ordered Si1.75Ge1.25P4 (space group P1) by r²SCAN+D3(BJ)-ATM (remark: doubtful: it includes the strain energy of another functional's geometry) → E_mix (ref. Si3P4 and Ge3P4, both P31c) 2.352 meV atom⁻¹